{"formula": "Rb3PTe4", "sg": "I-43m", "xc": "r2SCAN", "E_form [eV/atom]": -0.8}
{"formula": "Au3 Mg2 Zn3", "sg": "#38", "xc": "HSE06", "remark": "doubtful: it includes the strain energy of another functional's geometry", "E_form [eV/atom]": -0.3}
{"formula": "Ag2 Cu1 K1 O2", "sg": "#139", "xc": "LDA", "remark": "doubtful: it includes the strain energy of another functional's geometry", "E_form [eV/atom]": -0.5}
{"formula": "Al5 As2 P3", "sg": "#44", "case": "P = 4 GPa", "xc": "TPSSh", "theoretical E_g^dir [eV]": 1.978}
{"formula": "double perovskite strontium aluminum tantalate", "case": "P = 5 GPa", "xc": "PBEsol", "minimum optical phonon frequency ω_min at the Γ point (imaginary modes negative) [cm^-1]": -50.68}
{"formula": "Hf2 O8 Si1 Sn1", "sg": "#35", "xc": "PBEsol", "incompressibility [GPa]": 230}
{"formula": "ZrTa2GaC2", "sg": "P63mc", "xc": "r2SCAN", "volume per atom [Å³ per atom]": 14}
{"formula": "Ba2CN2BrCl", "sg": "Cm", "xc": "LDA", "highest Γ-point phonon frequency of the simulation cell [cm^-1]": 2049, "formation energy referenced to the C2/m phases of Ba2CN2Br2 and Ba2CN2Cl2 [meV/atom]": 7.37}
{"formula": "Al1 Ga2 P1 Sb2", "sg": "#44", "xc": "evGW@r2SCAN", "theoretical E_g^dir [eV]": 1.168}
{"formula": "Nb8 Ta3 W1", "sg": "#12", "xc": "r2SCAN", "density of electronic states g(E) within roughly 0.4 eV on either side of the Fermi level [states/eV per atom]": 1.250, "highest Γ-point phonon frequency of the simulation cell [cm^-1]": 205.1, "formation energy referenced to the I4/mmm phases of Nb2W and Nb2Ta [meV/atom]": 5.269}
{"formula": "Mg2 Na1 Rb1 Sb2", "sg": "#99", "case": "in the unit cell of RbNaMg2As2", "xc": "PBEsol", "remark": "without LO-TO splitting", "maximum zone-center phonon frequency (no LO-TO splitting) [cm^-1]": 303}
{"formula": "S4 Sn1 Zn2", "sg": "#82", "xc": "WC", "harmonic average of the effective mass of holes over crystal directions [mₑ]": 0.380}
{"formula": "Al1 As3 Ga3 Sb1", "sg": "#160", "xc": "r2SCAN", "length of lattice vector a [Å]": 4.095, "lattice parameter c [Å]": 40.15, "density ρ [g/cm³]": 4.979, "average nearest-neighbour interatomic distance [Å]": 2.475}
{"formula": "CaZrV2O8", "sg": "I-4m2", "xc": "PET-MAD-S 1.6 (machine-learned potential)", "minimum optical phonon frequency ω_min at the Γ point (imaginary modes negative) [cm^-1]": 80.99, "Tr(κ_L)/3 at 300 K [W m⁻¹ K⁻¹]": 6.315, "basal-plane (⊥ c) lattice thermal conductivity at T = 300 K [W m⁻¹ K⁻¹]": 5.017, "lattice thermal conductivity in the c direction at 300 K [W m⁻¹ K⁻¹]": 8.911, "average lattice thermal conductivity of the isotopically pure crystal at 300 K [W m⁻¹ K⁻¹]": 6.340}
{"formula": "GeTe2", "sg": "P-3m1", "xc": "optB88-vdW", "remark": "without LO-TO splitting", "maximum zone-center phonon frequency (no LO-TO splitting) [cm^-1]": 148}
{"formula": "Ag2 Ga1 Zn1", "sg": "#119", "xc": "HSE03", "density of electronic states g(E) within roughly 0.2 eV on either side of the Fermi level [states/eV per atom]": 0.259, "Fermi-surface average of v_F [10⁵ m/s]": 9.816}
{"formula": "As1 Cs1 Na2", "sg": "#225", "xc": "PET-OMAD-S (machine-learned potential)", "G_Hill [GPa]": 6.44, "polycrystalline Young's modulus (Hill) [GPa]": 17.47, "second-order elastic constant C11 [GPa]": 40.39, "second-order elastic constant C12 [GPa]": 10.33, "second-order elastic constant C44 [GPa]": 3.34, "ν_H": 0.357}
{"formula": "Sr2Au2AsPO8", "sg": "Amm2", "xc": "MACE-MPA-0 (machine-learned potential)", "G_Hill [GPa]": 30.44, "polycrystalline Young's modulus (Hill) [GPa]": 81.79, "highest Γ-point phonon frequency of the simulation cell [cm^-1]": 903.5, "ν_H": 0.344, "polycrystalline longitudinal sound velocity [km/s]": 4.527, "transverse wave speed c_T in a polycrystalline solid [km/s]": 2.210}
{"formula": "As1 Li1 Sr1", "sg": "#187", "xc": "PBEsol", "E_form [eV/atom]": -1.0}
{"formula": "Cs2 F1 I3 V1", "sg": "#71", "case": "uniaxially strained by +1% along [010]", "xc": "MS1", "magnetic moment per atom [μ_B/atom]": 0.4}
{"formula": "Al2 Mo1 Ni1", "sg": "#225", "xc": "MACE-MPA-0 (machine-learned potential)", "remark": "without LO-TO splitting", "maximum zone-center phonon frequency (no LO-TO splitting) [cm^-1]": 327}
{"formula": "Pd3 Pt4 Si1", "sg": "#139", "xc": "PBEsol", "volume per atom [Å³ per atom]": 14}
{"formula": "Ge1 Ru6 Si2", "sg": "#189", "case": "in the unit cell of Pd6GeSi2", "xc": "r2SCAN", "density of electronic states g(E) within roughly 0.2 eV on either side of the Fermi level [states/eV per atom]": 0.894, "spin polarization near the Fermi level [%]": -27.28, "largest atomic spin magnetic moment [Bohr magnetons]": 0.880}
{"formula": "Au4 Fe1 Sc1", "sg": "#123", "xc": "LDA", "density of electronic states g(E) within roughly 0.4 eV on either side of the Fermi level [states/eV per atom]": 0.679, "spin polarization near the Fermi level [%]": -44.36, "largest atomic spin magnetic moment [Bohr magnetons]": 3.004}
{"formula": "In1 S2 Sc1", "sg": "#166", "case": "-1.5% equibiaxial strain in (0001), other strain components zero", "xc": "SCAN0", "theoretical band gap [eV]": 1.7}
{"formula": "Li2TaNbO6", "sg": "P1", "xc": "r2SCAN+D3(BJ)", "highest Γ-point phonon frequency of the simulation cell [cm^-1]": 795.4, "formation energy referenced to the P-1 phases of LiTaO3 and LiNbO3 [meV/atom]": 0.797}
{"formula": "Ge3 La2 S6", "sg": "#160", "xc": "r2SCAN+rVV10", "E_form [eV/atom]": -1.1}
{"formula": "Ag5 Br1 I4", "sg": "#139", "case": "biaxially strained by -2% in the (110) plane", "xc": "CHGNet 0.3.0+D3(BJ) (machine-learned potential)", "energy difference ΔE with respect to the unstrained lattice [meV/atom]": 3.086, "mean in-plane stress σ_∥ (positive = tensile) [GPa]": -0.945}
{"formula": "Cu1 La2 Ru1 Zn4", "sg": "#38", "xc": "vdW-DF-cx", "density of electronic states g(E) within roughly 0.2 eV on either side of the Fermi level [states/eV per atom]": 0.551}
{"formula": "Ba1 Ca1 Sn2 Te4", "sg": "#10", "xc": "mBEEF", "theoretical band gap [eV]": 1.3}
{"formula": "Cd2 Hg2 S1 Se1 Te2", "sg": "#6", "xc": "HSE06", "formation energy referenced to the Pm phases of CdHgSeTe and CdHgSTe [meV/atom]": 4.991}
{"formula": "Br1 I2 Rb3", "sg": "#164", "xc": "BLYP", "effective mass of electrons [mₑ]": 0.36}